Task: estimate the r²SCAN result for the 13 non-hydroxyl O atoms (those within 4 Å of the defect) at interstitial H (charge +1; as a hydroxyl; nearest metals Ga at 2.5 Å, Zn at 2.5 Å, Zn at 2.5 Å, Zn at 2.6 Å and Ga at 3.0 Å) in amorphous InGaZnO4 (remark: not checked against measurements; a learned potential made the glass; without the cell's charged background, about 0.2 eV higher per unit of positive charge).
Answer: initial-state ⟨E<sub>B</sub>(defect) − E<sub>B</sub>(no defect)⟩ for the O 1s level of the same atoms 0.16 eV